First-principles data

* amorphous HfO2 with 6.7×10¹⁴ OH/cm², reaction OH* + toluidine → C7H8N* + H2O (toluidine = p-toluidine), 1.19 nm² supercell, gas pressure 10 Pa: transition-state theory on HSE06-D3(BJ)//r²SCAN+rVV10 (remark: r2SCAN+rVV10 missed its lab check on sticking probabilities; one patch of a glass that a learned potential made) log10 of the reaction probability per surface collision at 250 °C -4.5
* Si(100)-(2×1), with one OH and one H on each dimer, and every OH on the same side of the row, reaction O-H* + HfCp(NMe2)3 → O-Hf(NMe2)3* + CpH (HfCp(NMe2)3 = (cyclopentadienyl)tris(dimethylamido)hafnium), 1.18 nm² cell, gas at 10 Pa: transition-state theory on HSE06-D3(BJ)//r²SCAN+rVV10 (remark: r2SCAN+rVV10 missed its lab check on sticking probabilities; a higher saddle may lie on the way; a lower path may exist; with estimated vibrations) log10(k/s⁻¹) from the adsorbed state at 250 °C 3.5
* bare Mo(110), reaction [C5H7O2]* + MoF6 → F* + [C5H7O2]MoF5* at a full inhibitor layer of acetylacetone (enol) (bound by Hacac → C5H7O2* + ½ H2; 3.3 per nm²), 1.54 nm² cell: optB88-vdW//r²SCAN+rVV10 (remark: not checked against measurements; the adsorbed precursor is ionized, so this holds only at about one per cell) barrier height measured from the adsorbed state 2.86 eV
* bare (110) face of tungsten, reaction [C4H9S]* + SiH3(NiPr2) → NiPr2* + [C4H9S]SiH3 (SiH3(NiPr2) = (diisopropylamino)silane) at a full inhibitor layer of butanethiol (bound by BuSH → C4H9S* + ½ H2; 6.1 per nm²), 1.48 nm² supercell: r²SCAN+rVV10 (remark: not checked against measurements; from a constrained structure, not a true saddle) transition-state energy relative to the separated reactants 7.27 eV, barrier height measured from the adsorbed state 7.65 eV
* amorphous SiO2 with 4.1×10¹⁴ OH/cm², reaction CoCp(CO)2 → Co(C5H5)(CO)* + CO (CoCp(CO)2 = dicarbonyl(cyclopentadienyl)cobalt) at a full inhibitor layer of acetic acid (bound by AcOH + OH* → C2H3O2* + H2O; 3.4 per nm²), 1.45 nm² supercell: r²SCAN+rVV10 (remark: not checked against measurements; from a constrained structure, not a true saddle; one patch of a glass that a learned potential made; the slab has a lower form) transition-state energy relative to the separated reactants 1.75 eV, barrier height measured from the adsorbed state 2.43 eV, inhibitor-induced shift in transition-state energy (inhibited minus uninhibited surface, each at its best site) 0.49 eV
* bare (100) face of copper, reaction Hf(NMe2)4 → Hf(NMe2)3* + NMe2* (Hf(NMe2)4 = tetrakis(dimethylamido)hafnium) at a full inhibitor layer of butanethiol (bound by BuSH → C4H9S* + ½ H2; 5.9 per nm²), 1.01 nm² supercell: optB88-vdW//r²SCAN+rVV10 (remark: not checked against measurements; a surface atom is drawn up, over an unknown barrier; from a constrained structure, not a true saddle; its electronic state is in doubt) transition-state energy relative to the separated reactants 2.68 eV, barrier height measured from the adsorbed state 3.61 eV
* bare TiN(100), reaction [C6H5S]* + Mo(CO)6 → [C6H5S]Mo(CO)5* + CO at a full inhibitor layer of benzenethiol (bound by PhSH → C6H5S* + ½ H2; 2.8 per nm²), 1.78 nm² cell: r²SCAN+rVV10 (remark: not checked against measurements) adsorbed-product state energy with respect to the isolated reactants 0.01 eV
* bare (0001) face of ruthenium, dicobalt hexacarbonyl tert-butylacetylene adsorbed on a full inhibitor layer of (dimethylamino)trimethylsilane (bound by SiMe3(NMe2) → SiC5H14N* + ½ H2; 1.9 per nm²), 1.57 nm² supercell: r²SCAN+rVV10 (remark: it binds more strongly between the inhibitors) shortest O–H distance between the molecule and an inhibitor (O in the molecule, H in the inhibitor) 2.61 Å, height of the precursor Co atom above the topmost heavy atom of the undisturbed layer 3.2 Å, Bader charge of the adsorbate -0.26 e